First-principles data

Task: estimate the PBEsol result for copper-site molybdenum in 3R-LaCuO2 (1 in 8).
Answer: net spin magnetisation per cell 5 μ_B